Computed values

- orthorhombic Ca2GaScTe5 (Cmc2_1), (010)-oriented surface, outermost layer ScTe, subsurface Te: r2SCAN+rVV10 calculated band gap at the surface 0.95 eV
- rhombohedral GdNaSe2 (R-3m), (10-14)-oriented surface, outermost layer GdNaSe2, subsurface GdNaSe2: r2SCAN+rVV10 calculated band gap at the surface 2.22 eV
- chalcopyrite As2MgSi, (101)-oriented surface, outermost layer half a plane of As, subsurface Mg: r²SCAN calculated band gap at the surface 0.87 eV
- orthorhombic HgNaO4P (Cmcm), (100)-oriented surface, outermost layer O, subsurface NaHgPO2: r²SCAN calculated band gap at the surface 2.00 eV
- monoclinic Al2La4O9 (P2_1/c), (011)-oriented surface, outermost layer O, subsurface O and 2 Al: r²SCAN calculated band gap at the surface 3.27 eV
- orthorhombic H2LiNSr2 (Pnma), (101)-oriented surface, outermost layer SrH, subsurface H: r²SCAN calculated band gap at the surface 1.01 eV
- Sr2MgH6 (P-3m1), (01-11) surface, ending in 2 H over H: r²SCAN calculated band gap at the surface 3.19 eV
- triclinic AgP15 (P-1), (1-11)-oriented surface, outermost layer 3 P, subsurface 3 P and 3 P: r2SCAN+rVV10 calculated band gap at the surface 1.16 eV
- monoclinic B2Ba2MgS6 (C2/m), (20-1)-oriented surface, outermost layer S, subsurface B: r²SCAN calculated band gap at the surface 1.82 eV
- Ge2InNaO6 pyroxene, (11-1)-oriented surface, outermost layer NaO, subsurface Ge: r²SCAN calculated band gap at the surface 2.52 eV
- beta-AgCuO4P, (102)-oriented surface, outermost layer AgO, subsurface half a plane of O, half a plane of O, P, Cu, PO and 2 O: r²SCAN calculated band gap at the surface 0.66 eV
- monoclinic C7H9BrCuN (C2/c), (100)-oriented surface, outermost layer Cu, subsurface H: r2SCAN+rVV10 calculated band gap at the surface 1.47 eV